Simulation summary

crystal & space group & system & functional & result \\
\hline
ordered InAs0.25Sb0.75 & P3m1 & neutral antimony monovacancy (V_Sb) (site 1 of 3), 32-atom cell & PBEsol & density of states within about 0.4 eV of the Fermi level 0.156 states/eV per atom \\
TiSnPt2Se8 & P3m1 & - & r2SCAN+D3(BJ) & density of states within about 0.4 eV of the Fermi level 0.194 states/eV per atom \\
CrPd6Zn & Pmmm & substitutional platinum on the palladium site (Pt_Pd) (next to 2 Cr, 8 Pd and 2 Zn), 1 in 24 & r²SCAN & density of states within about 0.4 eV of the Fermi level 0.904 states/eV per atom; net spin moment of the cell 0.006 μB; largest spin moment on one atom 3.444 μB \\
PtCoO2 & R-3m & substitutional calcium on the platinum site (Ca_Pt), 14.3% Ca & mBEEF & density of states within about 0.4 eV of the Fermi level 0.131 states/eV per atom \\
rock-salt zirconium monocarbide & Fm-3m & substitutional cadmium on the zirconium site (Cd_Zr), 1 in 16 & r2SCAN+D3(BJ)-ATM & density of states within about 0.4 eV of the Fermi level 0.227 states/eV per atom \\
ordered Si0.5Ge0.125Sn0.375 & Cmm2 & - & rev-vdW-DF2 & density of states within about 0.4 eV of the Fermi level 0.064 states/eV per atom \\
Pt2Bi3Te & P-3 & - & r2SCAN+SOC & density of states within about 0.4 eV of the Fermi level 0.454 states/eV per atom \\
PtBiSb & P213 & - & r2SCAN+SOC & density of states within about 0.4 eV of the Fermi level 0.255 states/eV per atom \\
ZrTiCSe & P6_3mc & substitutional boron on the carbon site (B_C), 1 in 8 & PBEsol & density of states within about 0.4 eV of the Fermi level 0.269 states/eV per atom \\
Sr2Ag3AlSn4 & P-4m2 & neutral silver monovacancy (V_Ag) (5-fold site), 30-atom cell & r2SCAN+rVV10+SOC & density of states within about 0.4 eV of the Fermi level 0.297 states/eV per atom \\
Pt3Pd2Zn4 & P-3m1 & neutral Pd vacancy, 36-atom cell & PBEsol & density of states within about 0.4 eV of the Fermi level 0.323 states/eV per atom \\
Ti3TaC2As2 & P3m1 & - & OFR2 & density of states within about 0.4 eV of the Fermi level 0.454 states/eV per atom \\
Y3TaPd12 & P4/mmm & neutral palladium monovacancy (V_Pd) (site 3 of 5), 32-atom cell & r2SCAN+SOC & density of states within about 0.4 eV of the Fermi level 0.245 states/eV per atom \\
Ca2Pd4Ga3Sn & P-4m2 & neutral Ga vacancy (4-fold site), 30-atom cell & PBEsol & density of states within about 0.4 eV of the Fermi level 0.499 states/eV per atom \\
CaAu2Al & Pnma & In substituting for Al, 1 in 8 & r2SCAN+SOC & density of states within about 0.4 eV of the Fermi level 0.326 states/eV per atom \\
Zr3TaC2N2 & R-3m & - & r2SCAN+SOC & density of states within about 0.4 eV of the Fermi level 0.290 states/eV per atom \\
Rh2PtIn & I4/mmm & - & r2SCAN-L & density of states within about 0.4 eV of the Fermi level 1.100 states/eV per atom \\
ZrIrRhIn & I-4m2 & - & vdW-DF3-opt1 & density of states within about 0.4 eV of the Fermi level 0.331 states/eV per atom \\
Li3CeBiAs & C2/m & - & r²SCAN & density of states within about 0.4 eV of the Fermi level 1.199 states/eV per atom; spin polarisation near the Fermi level 90.62 %; largest spin moment on one atom 0.849 μB \\
Zr3GeN & Cmcm & substitutional hafnium on the zirconium site (Hf_Zr) (14-fold site), 1 in 18 & r²SCAN & density of states within about 0.4 eV of the Fermi level 0.427 states/eV per atom \\
LaPd2Al4Si & P4/nmm & Sn substituting for Si, 1 in 4 & r²SCAN & density of states within about 0.4 eV of the Fermi level 0.337 states/eV per atom \\
La3SnSb2 & Immm & neutral Sn-on-Sb antisite, 30-atom cell & PBEsol & density of states within about 0.4 eV of the Fermi level 0.668 states/eV per atom \\
Ti2Rh & I4/mmm & substitutional indium on the rhodium site (In_Rh), 11.1% In & PBEsol & density of states within about 0.4 eV of the Fermi level 0.675 states/eV per atom \\
L12 FePd3 & Pm-3m & Cd substituting for Fe, 1 in 8 & HSE06 & density of states within about 0.4 eV of the Fermi level 0.405 states/eV per atom; spin polarisation near the Fermi level -31.61 %; net spin moment of the cell 33.12 μB; largest spin moment on one atom 3.852 μB \\